Computed values

## BiGeTe3 (0001) in R-3, no. 148
r2SCAN+rVV10 results
surface formation energy: 0.14 J/m^2